Computed values

Crystal & Space group & System & Functional & Remark & Result & measured \\
\hline
SrNiSiN & P4/nmm & - & SevenNet-0 (machine-learned potential) & doubtful: it relaxed to a cell whose proportions differ from the given one's by over 8% & polycrystalline shear modulus in the Voigt-Reuss-Hill approximation 33.02 GPa; Young's modulus (Voigt–Reuss–Hill average) 88.98 GPa; C$_{11}$ 130.9 GPa; C$_{12}$ 71.65 GPa; C$_{13}$ 83.61 GPa; C$_{33}$ 138.1 GPa & - \\
PbF$_{2}$ & P4$_{2}$/mnm & - & PBEsol & - & polycrystalline shear modulus in the Voigt-Reuss-Hill approximation 11.95 GPa; Young's modulus (Voigt–Reuss–Hill average) 33.57 GPa; total energy relative to the CaF₂-type structure 74.09 meV/atom; ν$_{H}$ 0.405 & PbF2 (fluorite, Fm-3m): shear modulus = 22.97 GPa (single crystal, 300 K, Hill average of single-crystal constants, ultrasonic pulse), Poisson's ratio = 0.334 (298 K, Hill average of single-crystal elastic constants, resonance); PbF2 (β, Fm-3m): Young's modulus = 60.6 GPa \\
Sc$_{2}$NiPtSb$_{2}$ & P$\bar{4}$m2 & - & PBEsol & - & polycrystalline shear modulus in the Voigt-Reuss-Hill approximation 63.32 GPa; Young's modulus (Voigt–Reuss–Hill average) 161.4 GPa; highest Gamma-point phonon wavenumber of the calculated cell 273.0 cm^-1; mixing energy relative to ScPtSb and ScNiSb in the F$\bar{4}$3m structure 14.47 meV/atom; ν$_{H}$ 0.275; speed of sound (longitudinal, polycrystalline) 4.973 km s⁻¹ & - \\
AuBiO$_{2}$ & C2/m & - & SevenNet-0 (machine-learned potential) & - & polycrystalline shear modulus in the Voigt-Reuss-Hill approximation 13.65 GPa; Young's modulus (Voigt–Reuss–Hill average) 37.53 GPa; ν$_{H}$ 0.374; speed of sound (longitudinal, polycrystalline) 2.641 km s⁻¹; aggregate shear-wave velocity V$_{S}$ 1.184 km s⁻¹; elastic-constant Debye temperature T$_{D}$ 149.9 K & - \\
MoNbV$_{4}$ & F$\bar{4}$3m & - & PBEsol & - & polycrystalline shear modulus in the Voigt-Reuss-Hill approximation 70.46 GPa; Young's modulus (Voigt–Reuss–Hill average) 190.6 GPa; C$_{11}$ 305.2 GPa; C$_{12}$ 170.1 GPa; C$_{44}$ 72.46 GPa; intraband plasma frequency ω$_{p}$ (isotropic average) 3.450 eV & - \\
Y$_{2}$H$_{2}$Te$_{3}$Se & Pm & - & PET-OMAD-S+D3(BJ) (machine-learned potential) & doubtful: it relaxed to a cell whose proportions differ from the given one's by over 8% & polycrystalline shear modulus in the Voigt-Reuss-Hill approximation 15.54 GPa; Young's modulus (Voigt–Reuss–Hill average) 39.58 GPa; highest Gamma-point phonon wavenumber of the calculated cell 2019 cm^-1; mixing energy relative to YHSe$_{2}$ and YHTe$_{2}$ in the P21/m structure 9.036 meV/atom; ν$_{H}$ 0.273 & - \\
Sc2Ti4C3 & C2/m & - & PET-MAD-S 1.6 (machine-learned potential) & - & polycrystalline shear modulus in the Voigt-Reuss-Hill approximation 71.58 GPa; Young's modulus (Voigt–Reuss–Hill average) 177.7 GPa; ν$_{H}$ 0.241; speed of sound (longitudinal, polycrystalline) 7.225 km s⁻¹; aggregate shear-wave velocity V$_{S}$ 4.220 km s⁻¹; elastic-constant Debye temperature T$_{D}$ 570.5 K & - \\
MgCdZn3Se5 & Imm2 & - & PET-MAD-S 1.6 (machine-learned potential) & - & polycrystalline shear modulus in the Voigt-Reuss-Hill approximation 23.59 GPa; Young's modulus (Voigt–Reuss–Hill average) 61.95 GPa; ν$_{H}$ 0.313; speed of sound (longitudinal, polycrystalline) 4.196 km s⁻¹; aggregate shear-wave velocity V$_{S}$ 2.190 km s⁻¹; elastic-constant Debye temperature T$_{D}$ 250.9 K & - \\
Nb3Ir & Pm-3n & - & PET-OMAD-S (machine-learned potential) & - & polycrystalline shear modulus in the Voigt-Reuss-Hill approximation 85.28 GPa; Young's modulus (Voigt–Reuss–Hill average) 224.8 GPa; C$_{11}$ 358.0 GPa; C$_{12}$ 129.7 GPa; C$_{44}$ 70.07 GPa; ν$_{H}$ 0.318 & - \\
YZrSn & P4/nmm & - & SevenNet-0 (machine-learned potential) & - & polycrystalline shear modulus in the Voigt-Reuss-Hill approximation 17.24 GPa; Young's modulus (Voigt–Reuss–Hill average) 48.00 GPa; C$_{11}$ 86.05 GPa; C$_{12}$ 66.09 GPa; C$_{13}$ 65.60 GPa; C$_{33}$ 106.6 GPa & - \\
YScB$_{4}$ & Pmmm & 1/1 superlattice & PET-OMAD-S (machine-learned potential) & - & polycrystalline shear modulus in the Voigt-Reuss-Hill approximation 156.3 GPa; Young's modulus (Voigt–Reuss–Hill average) 356.3 GPa; ν$_{H}$ 0.140; speed of sound (longitudinal, polycrystalline) 9.097 km s⁻¹; aggregate shear-wave velocity V$_{S}$ 5.886 km s⁻¹; elastic-constant Debye temperature T$_{D}$ 868.2 K & - \\
Mg$_{2}$Cd$_{2}$Hg$_{2}$Te$_{3}$S$_{3}$ & C2 & - & PET-MAD-S 1.6 (machine-learned potential) & - & polycrystalline shear modulus in the Voigt-Reuss-Hill approximation 15.43 GPa; Young's modulus (Voigt–Reuss–Hill average) 41.57 GPa; highest Gamma-point phonon wavenumber of the calculated cell 335.5 cm^-1; mixing energy relative to MgCdHgS$_{3}$ and MgCdHgTe$_{3}$ in the Imm2 structure 26.81 meV/atom; ν$_{H}$ 0.347; speed of sound (longitudinal, polycrystalline) 3.482 km s⁻¹ & - \\